Computed values

wurtzite Zn0.67Mg0.33O(0001) film sandwiched between Al-terminated RuAl(001) electrodes under short-circuit conditions, 8 cation planes thick, ordered alloy with zigzag chains of the rarer cation, CsCl-type RuAl strained to fit the film, abrupt single-domain model, at the interface that the polarization points away from
functional: r²SCAN+rVV10
remark: not checked against measurements; the electrode is strained by up to 5.9%
N_contacts/A for O(film)–Al(electrode): 11.0 per nm²
min. contact length (film O to electrode Al): 1.79 Å
average O–Al contact length (O in the film, Al in the electrode): 1.81 Å
N_contacts/A for Zn(film)–Al(electrode): 1.2 per nm²
min. contact length (film Zn to electrode Al): 2.57 Å
average Zn–Al contact length (Zn in the film, Al in the electrode): 2.57 Å

short-circuited metal-ferroelectric-metal capacitor with (001)-oriented Pca21 Hf0.5Zr0.5O2 and RuAl(110) electrodes, 8 cation planes thick, ordered alloy, CsCl-type RuAl strained to fit the film, abrupt single-domain model, polarization counted from cubic fluorite, with 1/2 O added and 1/2 H added for each outermost cation at its top interface, polarized toward the top interface, at the interface that the polarization points away from
functional: r²SCAN+rVV10
remark: not checked against measurements
N_contacts/A for O(film)–Al(electrode): 7.6 per nm²
min. contact length (film O to electrode Al): 1.83 Å
average O–Al contact length (O in the film, Al in the electrode): 1.86 Å
N_contacts/A for O(film)–Ru(electrode): 11.4 per nm²
min. contact length (film O to electrode Ru): 2.14 Å
average O–Ru contact length (O in the film, Ru in the electrode): 2.22 Å

a shorted capacitor of tetragonal (P42/nmc) HfO2 (100) between RuAl(110) electrodes, 8 cation planes thick, clamped to the polar phase's lattice, pseudocubic indices, fourfold axis in the plane along the polar phase's long axis, CsCl-type RuAl strained to fit the film, abrupt single-domain model, at the narrower of its two interfaces
functional: r²SCAN+rVV10
remark: not checked against measurements; the film's middle turned polar; the film reconstructed here
N_contacts/A for O(film)–Al(electrode): 8.9 per nm²
min. contact length (film O to electrode Al): 1.81 Å
average O–Al contact length (O in the film, Al in the electrode): 1.90 Å
N_contacts/A for O(film)–Ru(electrode): 8.9 per nm²
min. contact length (film O to electrode Ru): 2.17 Å
average O–Ru contact length (O in the film, Ru in the electrode): 2.25 Å